second transition state in the aqueous cleavage of the Ti-O bond of Ti(OSiH3)2(OH)-OSiH3 (a cluster model of a silicate of Ti) by H2O2 (keeping its O-O bond), 3 further explicit waters, etchant at 1 mol/L, a path on which the metal first binds the new group; at this point: 3 H transfers
functional: ωB97M-V/SMD//B3LYP-D4
WBI(Ti–O_leaving): 0.85
IAO atomic charge at the Ti centre: 1.46 e
net atomic charge of the leaving O from IAO population analysis: -0.89 e

TS of Ti–O bond cleavage by OH⁻ in water, for the Ti(OH)3–OTi(OH)3 cluster model of TiO2, 4 further explicit waters, etchant at 1 mol/L, hydrolysis; at this point: Ti-O breaks
functional: ωB97M-V/SMD//B3LYP-D4
WBI(Ti–O_leaving): 0.05
IAO atomic charge at the Ti centre: 1.49 e
net atomic charge of the leaving O from IAO population analysis: -0.85 e